{"formula": "Ti3RhCo2", "sg": "P4/mmm", "xc": "PET-OMat-S (machine-learned potential)", "isotropic shear modulus μ (Hill approximation) [GPa]": 47.50, "Young's modulus E in the Hill approximation [GPa]": 129.5, "C11 [GPa]": 207.7, "C12 [GPa]": 108.8, "C13 [GPa]": 148.7, "C33 [GPa]": 205.1}
{"formula": "TlLaSTe", "sg": "R3m", "xc": "PET-MAD-S 1.6 (machine-learned potential)", "isotropic shear modulus μ (Hill approximation) [GPa]": 13.42, "Young's modulus E in the Hill approximation [GPa]": 34.30, "C11 [GPa]": 56.40, "C12 [GPa]": 21.14, "C13 [GPa]": 15.30, "C33 [GPa]": 29.40}
{"formula": "Ag2Au2Al", "sg": "C2/m", "xc": "EAM (force field)", "isotropic shear modulus μ (Hill approximation) [GPa]": 31.15, "Young's modulus E in the Hill approximation [GPa]": 86.39, "maximum zone-centre vibrational frequency of the computational cell [cm^-1]": 240.2, "isotropic Poisson ratio (VRH)": 0.387, "polycrystalline longitudinal sound velocity [km/s]": 3.661, "transverse wave speed cT in a polycrystalline solid [km/s]": 1.573}
{"formula": "CdZn5S4Te2", "sg": "P3m1", "xc": "DFT (PBEsol)", "isotropic shear modulus μ (Hill approximation) [GPa]": 25.82, "Young's modulus E in the Hill approximation [GPa]": 68.06, "C11 [GPa]": 97.09, "C12 [GPa]": 45.63, "C13 [GPa]": 38.88, "C33 [GPa]": 121.1}
{"formula": "Ag2LiAsTe4", "sg": "I-4", "xc": "PET-OMAD-S (machine-learned potential)", "isotropic shear modulus μ (Hill approximation) [GPa]": 8.34, "Young's modulus E in the Hill approximation [GPa]": 23.17, "C11 [GPa]": 43.09, "C12 [GPa]": 33.72, "C13 [GPa]": 29.72, "C33 [GPa]": 40.05}
{"formula": "Ba2Mg2As2O", "sg": "I4/mmm", "xc": "DFT (PBEsol)", "isotropic shear modulus μ (Hill approximation) [GPa]": 31.58, "Young's modulus E in the Hill approximation [GPa]": 76.57, "C11 [GPa]": 96.56, "C12 [GPa]": 43.57, "C13 [GPa]": 17.20}
{"formula": "SnCd2ZnO4", "sg": "Imma", "xc": "MACE-MPA-0 (machine-learned potential)", "isotropic shear modulus μ (Hill approximation) [GPa]": 16.80, "Young's modulus E in the Hill approximation [GPa]": 47.16, "isotropic Poisson ratio (VRH)": 0.404, "polycrystalline longitudinal sound velocity [km/s]": 3.843, "transverse wave speed cT in a polycrystalline solid [km/s]": 1.542, "θD from the mean sound velocity [K]": 216.3}
{"formula": "Ba2Rh4Ga2AsP", "sg": "Amm2", "xc": "PET-OMat-S (machine-learned potential)", "isotropic shear modulus μ (Hill approximation) [GPa]": 35.49, "Young's modulus E in the Hill approximation [GPa]": 88.88, "maximum zone-centre vibrational frequency of the computational cell [cm^-1]": 346.8, "ΔE_mix vs. I4mm BaRh2GaAs and I4mm BaRh2GaP [meV atom⁻¹]": 1.087, "isotropic Poisson ratio (VRH)": 0.252, "polycrystalline longitudinal sound velocity [km/s]": 3.863}
{"formula": "ZnTlAlSe3Te", "sg": "P1", "xc": "PET-OMAD-S (machine-learned potential)", "isotropic shear modulus μ (Hill approximation) [GPa]": 18.49, "Young's modulus E in the Hill approximation [GPa]": 46.86, "isotropic Poisson ratio (VRH)": 0.267, "polycrystalline longitudinal sound velocity [km/s]": 3.157, "transverse wave speed cT in a polycrystalline solid [km/s]": 1.780, "θD from the mean sound velocity [K]": 196.8}
{"formula": "Ni3AuIn4", "sg": "Im-3m", "xc": "MACE-MPA-0 (machine-learned potential)", "isotropic shear modulus μ (Hill approximation) [GPa]": 18.76, "Young's modulus E in the Hill approximation [GPa]": 53.11, "C11 [GPa]": 113.6, "C12 [GPa]": 100.1, "C44 [GPa]": 36.19, "isotropic Poisson ratio (VRH)": 0.415}
{"formula": "HfPdCoSi2", "sg": "I-4m2", "xc": "PET-OMat-S (machine-learned potential)", "isotropic shear modulus μ (Hill approximation) [GPa]": 74.33, "Young's modulus E in the Hill approximation [GPa]": 195.0, "C11 [GPa]": 234.5, "C12 [GPa]": 138.3, "C13 [GPa]": 128.6, "C33 [GPa]": 302.1}
{"formula": "ordered PbGe3.5Si0.5", "sg": "Imm2", "xc": "PET-OMAD-S (machine-learned potential)", "isotropic shear modulus μ (Hill approximation) [GPa]": 26.42, "Young's modulus E in the Hill approximation [GPa]": 67.92, "maximum zone-centre vibrational frequency of the computational cell [cm^-1]": 342.5, "isotropic Poisson ratio (VRH)": 0.285, "polycrystalline longitudinal sound velocity [km/s]": 3.784, "transverse wave speed cT in a polycrystalline solid [km/s]": 2.074}
{"formula": "Ta4As5P3", "sg": "P1", "xc": "DFT (PBEsol)", "isotropic shear modulus μ (Hill approximation) [GPa]": 110.7, "Young's modulus E in the Hill approximation [GPa]": 269.2, "maximum zone-centre vibrational frequency of the computational cell [cm^-1]": 371.7, "ΔE_mix vs. C2/m TaAs2 and C2/m TaP2 [meV atom⁻¹]": 14.00, "isotropic Poisson ratio (VRH)": 0.216, "polycrystalline longitudinal sound velocity [km/s]": 5.590}
{"formula": "ScInS2", "sg": "R-3m", "xc": "DFT (PBEsol)", "isotropic shear modulus μ (Hill approximation) [GPa]": 31.43, "Young's modulus E in the Hill approximation [GPa]": 79.06, "C11 [GPa]": 99.73, "C12 [GPa]": 26.39, "C13 [GPa]": 31.76}
{"formula": "CaCd2PdPt", "sg": "Cmcm", "xc": "PET-MAD-S 1.6 (machine-learned potential)", "isotropic shear modulus μ (Hill approximation) [GPa]": 21.50, "Young's modulus E in the Hill approximation [GPa]": 59.42, "isotropic Poisson ratio (VRH)": 0.382, "polycrystalline longitudinal sound velocity [km/s]": 3.587, "transverse wave speed cT in a polycrystalline solid [km/s]": 1.566, "θD from the mean sound velocity [K]": 189.5}
{"formula": "Hf2TaInC", "sg": "P4/mmm", "xc": "DFT (PBEsol)", "isotropic shear modulus μ (Hill approximation) [GPa]": 70.04, "Young's modulus E in the Hill approximation [GPa]": 184.7, "C11 [GPa]": 274.0, "C12 [GPa]": 102.2, "C13 [GPa]": 99.71, "C33 [GPa]": 390.7}